Cr(CO)6 adsorbed on Ru(0001), with a quarter layer of O in hcp hollows (2×2) (coverage 0.99 per nm², intact) was studied in vdW-DF2 (remark: not checked against measurements; at best metastable, as a reacted form is lower in r2SCAN+rVV10), where its adsorption energy (negative if bound) equals -0.15 eV.

H2Se adsorbed on bare TiN(100) (coverage 0.86 per nm², intact) was studied in vdW-DF2 (remark: the same calculation in r2SCAN+rVV10 missed its lab check), where its adsorption energy (negative if bound) equals -0.43 eV.

BMe3 adsorbed on hydroxylated α-Al2O3(0001), with 15.3 bridging OH per nm² (coverage 0.73 per nm², intact) was studied in ωB97M-V//r²SCAN+rVV10 (remark: not checked against measurements), where its adsorption energy (negative if bound) equals -0.60 eV.

TiCl4 adsorbed on hydroxylated MgO(111), with 13.1 bridging OH per nm² (molecular adsorption, coverage 1.09 nm⁻²) was studied in RPBE-D3//r²SCAN+rVV10 (remark: not checked against measurements; a bond of the surface opens), where its adsorption energy (negative if bound) equals -1.98 eV.

Within HSE06-D3//r²SCAN+rVV10, Mo(CO)6 adsorbed on hydroxylated wurtzite ZnO(10-10), with 3.0 terminal OH, 3.0 bridging OH and 3.0 H2O per nm² (coverage 0.75 per nm², intact) (remark: not checked against measurements) is found to have an adsorption energy (negative if bound) of -0.58 eV.

ZnEt2 adsorbed on fluorinated anatase TiO2(101), with 5.2 terminal F and 5.2 bridging F per nm² (molecular adsorption, coverage 0.86 nm⁻²) was studied in r²SCAN+rVV10 (remark: not checked against measurements; the gap nearly closes, so it's sensitive to the cell and method), where its adsorption energy (negative if bound) equals -1.00 eV.

Rh(acac)(cod) adsorbed on Rh(111) precovered with 10.2 Si per nm² (1.57 nm² cell, acac: acetylacetonate, cod: 1,5-cyclooctadiene) was studied in RPBE//rev-vdW-DF2 (remark: the same calculation in rev-vdW-DF2 missed its lab check on clean surfaces; a bond is so stretched that an adsorbate may be little more than its pieces; an adsorbed state may be short-lived), where its adsorption energy (negative if bound) equals -1.33 eV.

SiHMe3 adsorbed on α-cristobalite SiO2(101) with 2.4 OSiMe3 and 2.4 OH per nm² (molecular adsorption, coverage 0.61 nm⁻²) was studied in HSE06-D3//r²SCAN+rVV10 (remark: not checked against measurements; distant slab atoms move, so it may depend on the cell's size; one of several forms of this termination), where its adsorption energy (negative if bound) equals -0.45 eV.